compound	case	theory	remark	result
Ru(0001) with a quarter monolayer of atomic oxygen adsorbed at hcp hollows in a (2×2) arrangement	surface Ru atom (bonded to O and 9 Ru, and to Cl of the adsorbate; 1.1 Å below the adsorbate-free surface's top heavy atom; one of 5 alike) beside reacted Cl2 (split into 2 × Cl (on Ru)), coverage 0.99 per nm²	PBEsol ΔSCF on r2SCAN+rVV10 geometries	other products may be lower	core-level Ru 3d5/2 binding energy (from the Fermi level, calibrated to one measured line) 280.22 eV; core-level Ru 3d5/2 binding-energy shift (relative to the substrate's own line) 0.22 eV
bare RuAl(110)	surface Ru atom (bonded to 6 Al and 4 Ru, and to C and Al of the adsorbate; 0.2 Å above the adsorbate-free surface's top heavy atom) beside intact adsorbed AlMe2Cl, coverage 1.00 per nm²	RPBE ΔSCF on r2SCAN+rVV10 geometries	its lab check passed, but had no case like this; its calibration, in a metal, may not carry over; at best metastable, as a reacted form is lower	core-level Ru 3d5/2 binding energy (from the Fermi level, calibrated to one measured line) 278.94 eV